With HSE06, we obtain for Li₂CaSiO₄ (lithium calcium orthosilicate) in Cm, #8 a theoretical direct band gap of 7.04 eV.
With HSE06+D3, we obtain for Cs2AgSbCl6 double perovskite in Fm-3m a theoretical direct band gap of 3.26 eV, a volumetric mass density of 3.94 g cm⁻³ and a formation energy ΔE_cp relative to the most competing phases of -3 meV atom⁻¹.